Computed values

## otherwise Cl-covered Ge(001) with a (2×1) reconstruction, reaction Si3H8(g) → Si2H5* + SiH3* (dissociative adsorption) at the two atoms of one dimer (bare Ge and bare Ge), 2.56 nm² cell
HSE06-D3(BJ)//r2SCAN+rVV10 with a ωB97M-V cluster correction results
remark: r2SCAN+rVV10 missed its lab check on barriers; one fragment hasn't reached its own site
ΔE‡ (from the adsorbed state): 0.29 eV
energy of the transition state above the separated reactants: -0.70 eV
maximum uphill energy along the reaction pathway, from any state to any later one: 0.29 eV

## β-Si₃N₄(0001) with respective NH₂ and NH surface densities of 6.0 and 6.0 nm⁻², reaction N-H* + SiH2(NEt2)2 → N-SiH(NEt2)2* + H2 (first ligand exchange), 1.50 nm² cell
HSE06-D3(BJ)//r2SCAN+rVV10 results
remark: r2SCAN+rVV10 missed its lab check on barriers
intrinsic activation energy (adsorbed state to transition state): 1.39 eV
ΔETS (vs. separated reactants): 0.63 eV
reverse energy barrier from the product state before desorption: 1.69 eV
overall barrier height including desorption, max(Ej − Ei) over all states i and later states j: 1.39 eV

## α-cristobalite SiO2(101) with 4.9 single silanols per nm², etch step (*O)SiF3 + HF(g) → *OH + SiF4(g) (HF breaking the last Si-O back bond; once the site has reacted with 2 HF), 1.63 nm² cell
ωB97M-V//r2SCAN+rVV10 results
remark: r2SCAN+rVV10 missed its lab check on barriers
barrier height measured from the adsorbed state: 1.33 eV
ΔETS (relative to the separated reactants): 0.71 eV
transition-state energy relative to the adsorbed products: 1.08 eV

## clean Cu(111) surface, reaction Ru(chd)(CO)3 → RuC8H7O2* + H* + CO* (in which further bonds part too; Ru(chd)(CO)3 = tricarbonyl(1,3-cyclohexadiene)ruthenium), 0.88 nm² cell
r2SCAN+rVV10 results
remark: this method missed its lab check on barriers; a lower, reacted state exists
barrier height measured from the adsorbed state: 1.16 eV

## clean W(110) surface, reaction Mo(PhEt)2 → C16H19Mo* + H* (by C-H scission; Mo(PhEt)2 = bis(ethylbenzene)molybdenum) at a full inhibitor layer of aniline (bound by aniline → C6H6N* + ½ H2; 2.0 per nm²), 1.48 nm² cell
rev-vdW-DF2//r2SCAN+rVV10 results
remark: not checked against measurements
barrier height measured from the adsorbed state: 0.44 eV

## amorphous MoO₃ with an OH density of 4.1 nm⁻², as a model of native Mo oxide, reaction O-H* + Mo(NtBu)2(NMe2)2 → O-Mo(NtBu)(NHtBu)(NMe2)2* (Mo(NtBu)2(NMe2)2 = bis(tert-butylimido)bis(dimethylamido)molybdenum), 1.46 nm² cell
optB88-vdW//r2SCAN+rVV10 results
remark: r2SCAN+rVV10 missed its lab check on barriers; a lower path may exist; an electron probably moves on adsorption; its electronic state is in doubt; one patch of a glass that a learned potential made; the adsorbed molecule is an ion
barrier height measured from the adsorbed state: 0.39 eV

## amorphous Al₂O₃ substrate (OH coverage 7.2 nm⁻²) on which Mo(C₆H₆)₂ has reacted to give surface-bound Mo(C₆H₆) and free C₆H₆, reaction Mo(C6H6)* + H2 → MoH(C6H6·H)*, 1.11 nm² cell
optB88-vdW//r2SCAN+rVV10 results
remark: not checked against measurements; a lower path may exist; one patch of a glass that a learned potential made; the precursor's own reaction is doubtful; the slab has a lower form
barrier height measured from the adsorbed state: 1.05 eV
saddle-point energy relative to the isolated reactants: 0.75 eV

## otherwise H-covered Si(001) with a (2×1) reconstruction, reaction BH2* + H* → BH* + H2(g) (elimination from an adsorbed fragment; the group's H leaves with the other site's H) at the two atoms of one dimer (Ge-BH2 and Ge-H), 2.36 nm² cell
RPBE//r2SCAN+rVV10 results
remark: not checked against measurements; other bonds change too; the surface rearranged as it relaxed
reaction barrier referenced to the starting point of the path: 1.47 eV
energy barrier of the reverse surface reaction, from adsorbed products: 0.25 eV